Calculated properties

* a free-standing (100) film of 6 cation layers cut from θ (C2/m) Al2O3, indexed on a 11.8 × 2.9 × 5.6 Å cell, 2×1 cell, with 2 HF taken up on each face per 33 Å² cell: r2SCAN+rVV10 (remark: not checked against measurements) surface stress along the cell's 5.81 Å edge (positive if tensile) -0.85 N/m, surface stress perpendicular to the cell's 5.81 Å edge (positive if tensile) 0.63 N/m, magnitude of the shear surface stress along the cell's 5.81 Å edge 0.00 N/m
* unsupported slab model of β-Ga₂O₃(010) built from 10 cation layers of the C2/m crystal, indexed in a 12.2 × 3.0 × 5.8 Å basis, double-sided H₂O adsorption, 4 per side per 69 Å² cell: r2SCAN+rVV10 (remark: not checked against measurements) surface stress along the cell's 5.81 Å edge (positive if tensile) -0.59 N/m, surface stress perpendicular to the cell's 5.81 Å edge (positive if tensile) -0.29 N/m, magnitude of the shear surface stress along the cell's 5.81 Å edge 0.05 N/m